InP (001) (clean, 2x4 mixed-dimer reconstruction), neutral Be atom on In's site, 2.77 nm² cell
functional: rev-vdW-DF2//r2SCAN+rVV10
remark: r2SCAN+rVV10 missed its lab check; includes a rearrangement of the surface
segregation energy from the sixth atomic layer to the second atomic layer (a fourfold site next to one cation) (negative if favourable): 0.22 eV